Computed values

The (N$_{O}$–V$_{O}$) defect complex in indium gallium zinc oxide (InGaZnO$_4$) (P2/m) (cation-ordered phase, lowest-total-energy configuration at each defect charge) was studied in HSE06 (remark: not checked against measurements), where its lowest principal value of the elastic dipole (positive if it expands the crystal) (charge +1, Fermi level at the valence band top) equals 1.1 eV, its middle principal value of the elastic dipole (positive if it expands the crystal) (charge +1, Fermi level at the valence band top) equals 2.1 eV and its highest principal value of the elastic dipole (positive if it expands the crystal) (charge +1, Fermi level at the valence band top) equals 8.5 eV.